Relaxed structures from a DFT study of N2O adsorbed on Mo(110) precovered with 1.7 C6H6 per nm²

They can include metastable forms and reference structures, such as a clean host or a free molecule. Learned potentials proposed many of the starting structures, and made any amorphous part.

A slab (C18H18Mo100N2O), relaxed in rev-vdW-DF2 with the first 50 atoms held:
139
Lattice="13.6343 0 0 -4.5448 12.8545 0 0 0 22.5" pbc="T T F"
Mo 0 0 6
Mo 2.727 0 6
Mo 5.454 0 6
Mo 8.181 0 6
Mo 10.907 0 6
Mo -0.909 2.571 6
Mo 1.818 2.571 6
Mo 4.545 2.571 6
Mo 7.272 2.571 6
Mo 9.998 2.571 6
Mo -1.818 5.142 6
Mo 0.909 5.142 6
Mo 3.636 5.142 6
Mo 6.363 5.142 6
Mo 9.089 5.142 6
Mo -2.727 7.713 6
Mo 0 7.713 6
Mo 2.727 7.713 6
Mo 5.454 7.713 6
Mo 8.181 7.713 6
Mo -3.636 10.284 6
Mo -0.909 10.284 6
Mo 1.818 10.284 6
Mo 4.545 10.284 6
Mo 7.272 10.284 6
Mo 0.909 1.286 8.226
Mo 3.636 1.286 8.226
Mo 6.363 1.286 8.226
Mo 9.089 1.286 8.226
Mo 11.816 1.286 8.226
Mo 0 3.856 8.226
Mo 2.727 3.856 8.226
Mo 5.454 3.856 8.226
Mo 8.181 3.856 8.226
Mo 10.907 3.856 8.226
Mo -0.909 6.427 8.226
Mo 1.818 6.427 8.226
Mo 4.545 6.427 8.226
Mo 7.272 6.427 8.226
Mo 9.999 6.427 8.226
Mo -1.818 8.998 8.226
Mo 0.909 8.998 8.226
Mo 3.636 8.998 8.226
Mo 6.363 8.998 8.226
Mo 9.089 8.998 8.226
Mo -2.727 11.569 8.226
Mo 0 11.569 8.226
Mo 2.727 11.569 8.226
Mo 5.454 11.569 8.226
Mo 8.181 11.569 8.226
Mo 2.749 0.004 10.444
Mo 10.894 0.012 10.447
Mo -0.894 2.547 10.427
Mo 1.818 2.555 10.441
Mo 0.923 5.139 10.447
Mo 3.647 5.148 10.445
Mo -2.73 7.739 10.418
Mo 5.474 7.721 10.436
Mo -3.63 10.274 10.434
Mo 1.819 10.272 10.439
Mo 3.639 12.851 10.439
Mo 4.522 2.574 10.45
Mo 7.252 2.568 10.473
Mo 9.992 2.576 10.469
Mo 6.366 5.145 10.486
Mo 9.081 5.137 10.486
Mo 11.811 5.142 10.46
Mo -0.02 7.728 10.454
Mo 2.74 7.713 10.463
Mo 8.2 7.698 10.463
Mo -0.908 10.304 10.463
Mo 4.533 10.282 10.458
Mo 7.268 10.285 10.474
Mo -4.529 12.84 10.453
Mo 0.92 12.837 10.471
Mo 11.851 1.24 12.594
Mo 0.912 1.284 12.568
Mo 3.646 1.264 12.576
Mo 6.334 1.312 12.58
Mo -0.007 3.832 12.575
Mo 11.065 3.764 12.627
Mo -0.894 6.404 12.566
Mo 1.75 6.424 12.604
Mo 10.029 6.381 12.636
Mo 0.924 8.984 12.569
Mo 3.651 8.983 12.58
Mo 6.379 8.979 12.571
Mo 0.017 11.538 12.596
Mo 8.164 11.601 12.583
Mo 9.089 1.248 12.672
Mo 5.424 3.817 12.734
Mo 2.709 3.865 12.687
Mo 8.198 3.892 12.694
Mo 4.546 6.422 12.667
Mo 7.221 6.479 12.661
Mo -1.795 8.975 12.739
Mo 9.147 9.017 12.69
Mo -2.711 11.569 12.662
Mo 2.741 11.569 12.679
Mo 5.479 11.536 12.753
N 9.755 4.601 13.896
O 7.811 5.454 14.352
C 7.496 0.505 14.613
C 2.651 5.448 14.621
N 9.287 5.625 14.602
C 9.353 10.831 14.598
C -1.817 10.682 14.816
C -3.001 11.494 14.847
H 8.462 11.456 14.84
C 9.945 0.272 14.886
H 6.615 1.137 14.864
C 8.795 1.123 14.87
C 3.859 3.302 14.853
C 2.617 4.018 14.889
C 5.127 4.008 14.947
H 1.708 5.987 14.868
C 3.894 6.185 14.865
C -1.913 9.232 14.939
C 9.217 9.404 14.889
C 3.942 11.103 14.869
C 5.276 11.68 14.943
C 2.773 11.931 14.869
C 5.101 5.455 14.98
C 10.413 8.625 14.954
H -0.873 11.142 15.142
H 10.897 0.705 15.215
H 3.848 2.245 15.152
H 3.835 10.066 15.208
H 8.856 2.125 15.301
H 1.723 3.547 15.3
H 3.837 7.183 15.303
H 10.333 7.594 15.301
H 8.304 9.02 15.348
H 1.855 11.57 15.336
H -2.977 12.485 15.304
H 5.978 3.508 15.416
H 5.987 5.957 15.361
H -1.086 8.688 15.401
H 6.063 11.107 15.438

A slab (C18H18Mo100N2O), relaxed in rev-vdW-DF2 with the first 50 atoms held:
139
Lattice="13.6343 0 0 -4.5448 12.8545 0 0 0 22.5" pbc="T T F"
Mo 0 0 6
Mo 2.727 0 6
Mo 5.454 0 6
Mo 8.181 0 6
Mo 10.907 0 6
Mo -0.909 2.571 6
Mo 1.818 2.571 6
Mo 4.545 2.571 6
Mo 7.272 2.571 6
Mo 9.998 2.571 6
Mo -1.818 5.142 6
Mo 0.909 5.142 6
Mo 3.636 5.142 6
Mo 6.363 5.142 6
Mo 9.089 5.142 6
Mo -2.727 7.713 6
Mo 0 7.713 6
Mo 2.727 7.713 6
Mo 5.454 7.713 6
Mo 8.181 7.713 6
Mo -3.636 10.284 6
Mo -0.909 10.284 6
Mo 1.818 10.284 6
Mo 4.545 10.284 6
Mo 7.272 10.284 6
Mo 0.909 1.286 8.226
Mo 3.636 1.286 8.226
Mo 6.363 1.286 8.226
Mo 9.089 1.286 8.226
Mo 11.816 1.286 8.226
Mo 0 3.856 8.226
Mo 2.727 3.856 8.226
Mo 5.454 3.856 8.226
Mo 8.181 3.856 8.226
Mo 10.907 3.856 8.226
Mo -0.909 6.427 8.226
Mo 1.818 6.427 8.226
Mo 4.545 6.427 8.226
Mo 7.272 6.427 8.226
Mo 9.999 6.427 8.226
Mo -1.818 8.998 8.226
Mo 0.909 8.998 8.226
Mo 3.636 8.998 8.226
Mo 6.363 8.998 8.226
Mo 9.089 8.998 8.226
Mo -2.727 11.569 8.226
Mo 0 11.569 8.226
Mo 2.727 11.569 8.226
Mo 5.454 11.569 8.226
Mo 8.181 11.569 8.226
Mo 7.287 2.577 10.441
Mo 10.002 2.556 10.447
Mo 3.643 5.122 10.436
Mo 0.912 5.151 10.449
Mo 5.462 7.711 10.435
Mo -0.902 10.285 10.438
Mo 7.257 10.292 10.404
Mo 0.926 12.846 10.449
Mo 8.179 0.017 10.457
Mo 1.804 2.574 10.46
Mo 4.565 2.555 10.471
Mo 12.699 2.575 10.455
Mo -1.813 5.146 10.454
Mo 6.351 5.139 10.45
Mo 9.096 5.139 10.472
Mo -2.708 7.705 10.479
Mo 0.012 7.729 10.46
Mo 2.741 7.696 10.467
Mo 8.181 7.715 10.471
Mo 1.802 10.285 10.452
Mo 4.535 10.289 10.47
Mo 9.993 10.276 10.465
Mo -4.529 12.845 10.461
Mo -1.783 12.841 10.461
Mo 6.372 12.839 10.464
Mo 0.94 1.29 12.554
Mo 3.613 1.301 12.596
Mo 9.11 1.283 12.581
Mo 11.845 1.287 12.59
Mo 5.48 3.838 12.584
Mo 8.191 3.847 12.557
Mo 2.772 3.851 12.57
Mo 1.855 6.378 12.589
Mo 0.923 8.976 12.582
Mo 3.598 8.983 12.577
Mo 9.04 9.023 12.559
Mo -2.66 11.511 12.644
Mo 5.465 11.569 12.586
Mo 6.38 1.276 12.685
Mo 0.041 3.816 12.733
Mo 10.908 3.871 12.718
Mo -0.802 6.348 12.665
Mo 4.575 6.434 12.696
Mo 7.291 6.376 12.722
Mo 10.019 6.425 12.675
Mo -1.803 8.979 12.658
Mo 6.372 8.994 12.661
Mo 2.788 11.547 12.741
Mo 0.057 11.559 12.703
Mo 8.154 11.61 12.674
O 10.35 8.165 13.818
N 9.408 11.539 14.255
C 4.795 0.469 14.616
C 4.711 8.137 14.611
C 11.063 5.419 14.714
C 12.18 3.217 14.827
C 5.785 5.923 14.839
C 7.257 0.312 14.85
H 3.896 1.079 14.865
C 6.077 1.129 14.869
C -0.148 3.855 14.923
C 10.974 3.988 14.928
C -0.094 5.306 14.887
C -1.283 6.102 14.862
C 7.099 6.55 14.925
C 4.585 6.709 14.883
C 7.169 7.999 14.905
H 3.806 8.735 14.862
C 5.992 8.802 14.862
C 1.306 11.108 14.915
N -3.2 11.575 14.853
C 2.623 11.715 14.935
C 0.118 11.896 14.896
H 10.185 5.994 15.046
H 12.13 2.156 15.114
H 8.202 0.764 15.18
H 5.718 4.878 15.168
H 0.834 5.775 15.233
H 8.101 8.459 15.246
H 1.229 10.066 15.247
H 6.104 2.111 15.344
H -1.27 7.101 15.303
H 6.013 9.802 15.301
H -0.811 11.507 15.313
H 0.668 3.306 15.395
H 10.079 3.544 15.366
H 7.897 6.001 15.431
H 3.686 6.309 15.353
H 3.441 11.175 15.419

A slab (C18H18Mo100N2O), relaxed in rev-vdW-DF2 with the first 50 atoms held:
139
Lattice="13.6343 0 0 -4.5448 12.8545 0 0 0 22.5" pbc="T T F"
Mo 0 0 6
Mo 2.727 0 6
Mo 5.454 0 6
Mo 8.181 0 6
Mo 10.907 0 6
Mo -0.909 2.571 6
Mo 1.818 2.571 6
Mo 4.545 2.571 6
Mo 7.272 2.571 6
Mo 9.998 2.571 6
Mo -1.818 5.142 6
Mo 0.909 5.142 6
Mo 3.636 5.142 6
Mo 6.363 5.142 6
Mo 9.089 5.142 6
Mo -2.727 7.713 6
Mo 0 7.713 6
Mo 2.727 7.713 6
Mo 5.454 7.713 6
Mo 8.181 7.713 6
Mo -3.636 10.284 6
Mo -0.909 10.284 6
Mo 1.818 10.284 6
Mo 4.545 10.284 6
Mo 7.272 10.284 6
Mo 0.909 1.286 8.226
Mo 3.636 1.286 8.226
Mo 6.363 1.286 8.226
Mo 9.089 1.286 8.226
Mo 11.816 1.286 8.226
Mo 0 3.856 8.226
Mo 2.727 3.856 8.226
Mo 5.454 3.856 8.226
Mo 8.181 3.856 8.226
Mo 10.907 3.856 8.226
Mo -0.909 6.427 8.226
Mo 1.818 6.427 8.226
Mo 4.545 6.427 8.226
Mo 7.272 6.427 8.226
Mo 9.999 6.427 8.226
Mo -1.818 8.998 8.226
Mo 0.909 8.998 8.226
Mo 3.636 8.998 8.226
Mo 6.363 8.998 8.226
Mo 9.089 8.998 8.226
Mo -2.727 11.569 8.226
Mo 0 11.569 8.226
Mo 2.727 11.569 8.226
Mo 5.454 11.569 8.226
Mo 8.181 11.569 8.226
Mo 8.16 0.01 10.445
Mo 1.825 2.585 10.442
Mo 7.269 2.56 10.443
Mo 9.105 5.139 10.437
Mo 3.644 5.157 10.447
Mo -0.03 7.707 10.412
Mo 5.473 7.713 10.415
Mo 7.282 10.277 10.425
Mo 9.082 12.849 10.428
Mo 0.914 12.85 10.438
Mo 2.717 0.004 10.468
Mo 10.896 0.007 10.487
Mo -0.894 2.547 10.47
Mo 4.533 2.577 10.487
Mo 9.99 2.582 10.456
Mo -1.795 5.115 10.466
Mo 0.936 5.136 10.478
Mo 6.377 5.148 10.477
Mo 2.716 7.713 10.468
Mo 8.175 7.71 10.453
Mo 10.886 7.714 10.458
Mo -3.637 10.3 10.459
Mo -0.902 10.274 10.451
Mo 1.826 10.279 10.459
Mo 4.55 10.278 10.475
Mo 3.636 1.24 12.606
Mo 0.914 1.262 12.65
Mo 11.831 1.312 12.59
Mo 5.495 3.84 12.563
Mo 10.904 3.863 12.596
Mo 4.561 6.444 12.642
Mo 7.303 6.426 12.578
Mo 10.015 6.399 12.563
Mo -0.914 6.469 12.581
Mo 1.76 6.476 12.572
Mo -1.772 8.979 12.599
Mo 3.751 8.976 12.613
Mo -2.71 11.52 12.584
Mo -0.068 11.618 12.567
Mo 5.466 11.574 12.557
Mo 6.401 1.242 12.704
Mo 9.123 1.26 12.743
Mo 8.194 3.839 12.692
Mo -0.028 3.896 12.739
Mo 0.909 9.035 12.679
Mo 6.431 8.967 12.673
Mo 9.142 8.965 12.741
Mo 8.197 11.516 12.668
Mo 2.695 11.56 12.676
Mo 2.673 3.841 12.79
O 3.149 5.671 13.814
N 2.207 9.774 13.979
N 3.329 10.29 14.339
C 6.665 3.16 14.643
C 6.603 10.727 14.615
C 2.299 1.798 14.687
C -0.171 1.972 14.705
C 1.011 1.153 14.849
C 9.121 2.909 14.83
C 9.057 10.481 14.842
C 7.647 0.897 14.93
H 3.175 1.167 14.938
C 8.987 1.457 14.932
C 6.484 1.728 14.891
C 2.431 3.231 14.936
C -0.077 3.419 14.925
H 5.798 3.804 14.903
C 7.968 3.763 14.889
C 7.585 8.47 14.865
C 8.925 9.036 14.924
C 6.425 9.303 14.872
C 7.906 11.347 14.852
H 5.727 11.354 14.878
H 12.494 1.512 14.975
C 1.225 4.006 15.005
H 10.079 3.339 15.153
H 7.473 7.43 15.199
H -3.619 10.889 15.186
H 0.952 0.15 15.27
H 8.046 4.754 15.339
H 5.482 8.946 15.289
H 2.995 12.727 15.296
H 9.774 0.899 15.448
H 5.568 1.376 15.37
H 3.321 3.61 15.444
H -0.913 3.945 15.39
H 1.302 5.037 15.351
H 9.72 8.466 15.41
H 7.958 12.299 15.383

A slab (C18H18Mo100N2O), relaxed in rev-vdW-DF2 with the first 50 atoms held:
139
Lattice="13.6343 0 0 -4.5448 12.8545 0 0 0 22.5" pbc="T T F"
Mo 0 0 6
Mo 2.727 0 6
Mo 5.454 0 6
Mo 8.181 0 6
Mo 10.907 0 6
Mo -0.909 2.571 6
Mo 1.818 2.571 6
Mo 4.545 2.571 6
Mo 7.272 2.571 6
Mo 9.998 2.571 6
Mo -1.818 5.142 6
Mo 0.909 5.142 6
Mo 3.636 5.142 6
Mo 6.363 5.142 6
Mo 9.089 5.142 6
Mo -2.727 7.713 6
Mo 0 7.713 6
Mo 2.727 7.713 6
Mo 5.454 7.713 6
Mo 8.181 7.713 6
Mo -3.636 10.284 6
Mo -0.909 10.284 6
Mo 1.818 10.284 6
Mo 4.545 10.284 6
Mo 7.272 10.284 6
Mo 0.909 1.286 8.226
Mo 3.636 1.286 8.226
Mo 6.363 1.286 8.226
Mo 9.089 1.286 8.226
Mo 11.816 1.286 8.226
Mo 0 3.856 8.226
Mo 2.727 3.856 8.226
Mo 5.454 3.856 8.226
Mo 8.181 3.856 8.226
Mo 10.907 3.856 8.226
Mo -0.909 6.427 8.226
Mo 1.818 6.427 8.226
Mo 4.545 6.427 8.226
Mo 7.272 6.427 8.226
Mo 9.999 6.427 8.226
Mo -1.818 8.998 8.226
Mo 0.909 8.998 8.226
Mo 3.636 8.998 8.226
Mo 6.363 8.998 8.226
Mo 9.089 8.998 8.226
Mo -2.727 11.569 8.226
Mo 0 11.569 8.226
Mo 2.727 11.569 8.226
Mo 5.454 11.569 8.226
Mo 8.181 11.569 8.226
Mo 1.816 2.584 10.433
Mo 7.273 2.568 10.441
Mo 0.929 5.118 10.441
Mo 9.105 5.138 10.43
Mo -0.003 7.705 10.445
Mo 5.456 7.719 10.426
Mo 10.888 7.718 10.45
Mo -0.907 10.29 10.429
Mo 4.577 10.292 10.425
Mo 7.281 10.277 10.434
Mo 9.081 12.846 10.431
Mo 0.913 12.85 10.438
Mo 2.715 0.005 10.467
Mo 8.157 0.005 10.457
Mo 10.906 0.012 10.483
Mo -0.895 2.54 10.471
Mo 4.534 2.575 10.485
Mo 9.992 2.577 10.452
Mo -1.791 5.12 10.47
Mo 6.377 5.145 10.466
Mo 3.625 5.155 10.462
Mo 2.731 7.708 10.471
Mo 8.167 7.708 10.455
Mo 1.845 10.268 10.484
Mo 9.992 10.297 10.451
Mo 3.63 1.224 12.598
Mo 0.915 1.26 12.649
Mo 11.829 1.309 12.597
Mo 5.492 3.805 12.568
Mo 10.902 3.861 12.581
Mo -0.942 6.447 12.566
Mo 4.632 6.37 12.634
Mo 7.304 6.411 12.579
Mo 10.006 6.405 12.568
Mo -1.822 8.981 12.588
Mo 0.788 9.053 12.637
Mo -2.704 11.508 12.572
Mo 2.731 11.549 12.579
Mo -0.016 11.573 12.58
Mo 5.431 11.556 12.556
Mo 6.381 1.277 12.711
Mo 9.127 1.252 12.745
Mo 8.218 3.832 12.686
Mo -0.005 3.895 12.734
Mo 1.806 6.512 12.691
Mo 3.663 8.954 12.718
Mo 6.371 8.979 12.676
Mo 9.126 8.96 12.741
Mo 8.197 11.508 12.655
Mo 2.66 3.844 12.785
O 3.251 5.593 13.823
N 2.055 8.111 13.981
N 3.09 8.616 14.582
C 6.535 10.683 14.595
C 2.282 1.763 14.692
C -0.183 1.976 14.699
C 6.562 2.989 14.656
H 5.648 11.307 14.845
C 7.834 11.322 14.837
C 7.631 0.766 14.882
C 0.985 1.14 14.851
H 3.149 1.119 14.943
C 8.952 1.377 14.932
C 6.44 1.559 14.913
C 9.032 2.831 14.874
C 2.437 3.196 14.932
C -0.071 3.424 14.914
H 5.678 3.598 14.933
C 7.853 3.644 14.878
C 7.534 8.444 14.878
C 8.866 9.023 14.929
C 6.367 9.263 14.884
C 8.988 10.467 14.862
H 12.474 1.53 14.971
C 1.244 3.992 14.995
H 9.967 3.289 15.218
H 7.432 7.401 15.204
H -3.694 10.881 15.211
H 3.011 12.576 15.206
H 0.905 0.134 15.259
H 7.883 4.629 15.349
H 5.426 8.89 15.29
H 9.755 0.834 15.438
H 5.537 1.152 15.369
H 3.328 3.562 15.447
H -0.898 3.959 15.386
H 1.336 5.017 15.355
H 9.671 8.453 15.396
H 7.865 12.277 15.368

A slab (C18H18Mo100N2O), relaxed in rev-vdW-DF2 with the first 50 atoms held:
139
Lattice="13.6343 0 0 -4.5448 12.8545 0 0 0 25" pbc="T T F"
Mo 0 0 6
Mo 2.727 0 6
Mo 5.454 0 6
Mo 8.181 0 6
Mo 10.907 0 6
Mo -0.909 2.571 6
Mo 1.818 2.571 6
Mo 4.545 2.571 6
Mo 7.272 2.571 6
Mo 9.998 2.571 6
Mo -1.818 5.142 6
Mo 0.909 5.142 6
Mo 3.636 5.142 6
Mo 6.363 5.142 6
Mo 9.089 5.142 6
Mo -2.727 7.713 6
Mo 0 7.713 6
Mo 2.727 7.713 6
Mo 5.454 7.713 6
Mo 8.181 7.713 6
Mo -3.636 10.284 6
Mo -0.909 10.284 6
Mo 1.818 10.284 6
Mo 4.545 10.284 6
Mo 7.272 10.284 6
Mo 0.909 1.286 8.226
Mo 3.636 1.286 8.226
Mo 6.363 1.286 8.226
Mo 9.089 1.286 8.226
Mo 11.816 1.286 8.226
Mo 0 3.856 8.226
Mo 2.727 3.856 8.226
Mo 5.454 3.856 8.226
Mo 8.181 3.856 8.226
Mo 10.907 3.856 8.226
Mo -0.909 6.427 8.226
Mo 1.818 6.427 8.226
Mo 4.545 6.427 8.226
Mo 7.272 6.427 8.226
Mo 9.999 6.427 8.226
Mo -1.818 8.998 8.226
Mo 0.909 8.998 8.226
Mo 3.636 8.998 8.226
Mo 6.363 8.998 8.226
Mo 9.089 8.998 8.226
Mo -2.727 11.569 8.226
Mo 0 11.569 8.226
Mo 2.727 11.569 8.226
Mo 5.454 11.569 8.226
Mo 8.181 11.569 8.226
Mo 0.014 0.006 10.447
Mo 4.551 2.563 10.436
Mo 10.001 2.556 10.437
Mo -1.811 5.138 10.439
Mo 6.382 5.147 10.446
Mo 0.897 5.154 10.446
Mo 0.006 7.71 10.434
Mo 5.45 7.703 10.447
Mo 1.826 10.279 10.449
Mo 7.28 10.279 10.446
Mo -1.813 12.838 10.448
Mo 5.44 0 10.46
Mo 8.165 0.014 10.457
Mo 1.812 2.573 10.476
Mo 7.267 2.584 10.461
Mo 12.711 2.572 10.461
Mo 3.649 5.135 10.459
Mo 9.103 5.125 10.468
Mo 2.73 7.707 10.46
Mo 8.162 7.715 10.452
Mo 10.901 7.717 10.475
Mo -3.639 10.297 10.457
Mo -0.898 10.276 10.467
Mo 4.559 10.281 10.463
Mo 6.381 12.845 10.469
Mo 0.919 1.263 12.562
Mo 9.114 1.275 12.568
Mo 11.842 1.279 12.588
Mo 8.191 3.819 12.588
Mo 2.708 3.891 12.58
Mo 1.836 6.427 12.584
Mo 4.548 6.444 12.574
Mo 7.281 6.414 12.573
Mo 9.963 6.425 12.581
Mo -1.779 8.991 12.572
Mo 0.917 8.988 12.593
Mo 3.63 9 12.588
Mo 0.035 11.548 12.589
Mo 2.747 11.53 12.597
Mo -2.706 11.56 12.584
Mo 5.408 11.598 12.609
Mo 3.664 1.274 12.682
Mo 6.391 1.254 12.741
Mo 5.462 3.847 12.666
Mo 10.921 3.857 12.693
Mo -0.887 6.399 12.683
Mo 6.382 9.003 12.686
Mo 9.133 8.974 12.746
Mo 8.186 11.552 12.683
Mo 0.034 3.836 12.754
C 3.884 3.115 14.609
C 11.068 5.561 14.62
C 6.6 10.789 14.619
C 6.338 2.896 14.836
H 3.001 3.756 14.836
C 4.884 0.868 14.902
C 6.213 1.448 14.933
C 3.711 1.687 14.873
C 12.114 3.331 14.854
C 5.179 3.739 14.854
C -0.199 3.94 14.942
C 10.925 4.134 14.884
C -0.108 5.39 14.893
C -1.279 6.212 14.866
H 10.169 6.17 14.866
C 7.614 8.547 14.886
C 8.943 9.134 14.936
C 6.438 9.36 14.878
C 9.057 10.583 14.861
H 5.713 11.415 14.872
C 7.893 11.419 14.873
H 12.031 2.287 15.181
H 7.292 3.331 15.163
H 0.827 5.841 15.237
H 7.52 7.506 15.217
H -3.626 11.019 15.191
H 0.241 12.688 15.249
H 2.789 1.323 15.332
H 10.013 3.742 15.337
H 5.246 4.746 15.27
H -1.247 7.203 15.324
H 5.513 8.988 15.322
H 7.939 12.409 15.332
H 7.017 0.882 15.406
H 0.597 3.385 15.446
H 9.744 8.576 15.427
O 2.895 5.829 16.588
N 3.51 5.124 17.326
N 4.099 4.447 18.021

A slab (C18H18Mo100N2O), relaxed in rev-vdW-DF2 with the first 50 atoms held:
139
Lattice="13.6343 0 0 -4.5448 12.8545 0 0 0 25" pbc="T T F"
Mo 0 0 6
Mo 2.727 0 6
Mo 5.454 0 6
Mo 8.181 0 6
Mo 10.907 0 6
Mo -0.909 2.571 6
Mo 1.818 2.571 6
Mo 4.545 2.571 6
Mo 7.272 2.571 6
Mo 9.998 2.571 6
Mo -1.818 5.142 6
Mo 0.909 5.142 6
Mo 3.636 5.142 6
Mo 6.363 5.142 6
Mo 9.089 5.142 6
Mo -2.727 7.713 6
Mo 0 7.713 6
Mo 2.727 7.713 6
Mo 5.454 7.713 6
Mo 8.181 7.713 6
Mo -3.636 10.284 6
Mo -0.909 10.284 6
Mo 1.818 10.284 6
Mo 4.545 10.284 6
Mo 7.272 10.284 6
Mo 0.909 1.286 8.226
Mo 3.636 1.286 8.226
Mo 6.363 1.286 8.226
Mo 9.089 1.286 8.226
Mo 11.816 1.286 8.226
Mo 0 3.856 8.226
Mo 2.727 3.856 8.226
Mo 5.454 3.856 8.226
Mo 8.181 3.856 8.226
Mo 10.907 3.856 8.226
Mo -0.909 6.427 8.226
Mo 1.818 6.427 8.226
Mo 4.545 6.427 8.226
Mo 7.272 6.427 8.226
Mo 9.999 6.427 8.226
Mo -1.818 8.998 8.226
Mo 0.909 8.998 8.226
Mo 3.636 8.998 8.226
Mo 6.363 8.998 8.226
Mo 9.089 8.998 8.226
Mo -2.727 11.569 8.226
Mo 0 11.569 8.226
Mo 2.727 11.569 8.226
Mo 5.454 11.569 8.226
Mo 8.181 11.569 8.226
Mo 1.833 2.577 10.448
Mo 4.549 2.554 10.447
Mo 6.368 5.136 10.438
Mo 11.82 5.127 10.437
Mo 0.007 7.709 10.44
Mo 2.715 7.727 10.448
Mo 8.2 7.717 10.448
Mo 1.825 10.28 10.435
Mo 7.268 10.273 10.449
Mo -4.538 12.849 10.446
Mo 2.723 0.013 10.459
Mo -0.891 2.562 10.47
Mo 7.259 2.572 10.461
Mo 9.981 2.586 10.457
Mo 0.896 5.142 10.46
Mo 3.63 5.146 10.476
Mo 9.085 5.157 10.463
Mo -2.714 7.698 10.468
Mo 5.468 7.706 10.461
Mo -0.914 10.286 10.476
Mo 4.548 10.278 10.461
Mo 9.98 10.286 10.452
Mo 0.92 12.847 10.468
Mo 3.644 12.85 10.45
Mo 6.376 12.853 10.462
Mo 9.112 1.244 12.6
Mo 3.654 1.274 12.585
Mo 6.398 1.264 12.59
Mo 11.77 1.316 12.608
Mo 2.738 3.833 12.562
Mo 10.929 3.845 12.569
Mo 0.025 3.852 12.588
Mo 10.013 6.396 12.588
Mo 4.53 6.459 12.584
Mo -1.849 9.005 12.58
Mo 3.656 8.997 12.586
Mo 6.363 9.013 12.58
Mo 9.097 8.985 12.576
Mo 0.041 11.564 12.571
Mo 2.735 11.558 12.597
Mo 5.446 11.572 12.591
Mo 0.913 1.271 12.683
Mo 5.48 3.84 12.682
Mo 8.21 3.83 12.743
Mo -0.895 6.425 12.686
Mo 1.851 6.405 12.749
Mo 7.281 6.419 12.682
Mo 0.927 8.971 12.693
Mo -2.687 11.543 12.748
Mo 8.199 11.575 12.686
C 12.956 0.506 14.621
C 5.691 5.659 14.608
C -0.718 8.166 14.619
C 0.297 5.919 14.845
C 1.779 0.296 14.856
C 0.615 1.135 14.873
H 12.069 1.133 14.873
C 6.694 3.41 14.89
C 8.022 3.992 14.936
C 5.52 4.229 14.869
C 8.144 5.441 14.854
H 4.812 6.296 14.857
C 6.984 6.284 14.871
C 1.626 6.513 14.943
C -0.881 6.738 14.874
C 1.732 7.959 14.914
H -1.609 8.786 14.863
C 0.575 8.797 14.883
C 9.421 11.118 14.891
C -2.885 11.702 14.939
C 8.246 11.933 14.879
H 2.732 0.73 15.186
H 6.596 2.372 15.229
H 0.2 4.877 15.178
H 9.096 5.874 15.186
H 9.322 10.078 15.222
H 0.663 2.122 15.336
H 4.599 3.863 15.329
H -1.795 6.363 15.339
H 7.032 7.274 15.33
H 2.674 8.4 15.257
H 0.622 9.791 15.334
H 7.32 11.566 15.327
H 8.824 3.423 15.411
H 2.413 5.942 15.442
H -2.084 11.146 15.433
N 3.168 10.818 16.928
N 4.12 11.436 16.976
O 5.117 12.083 17.016
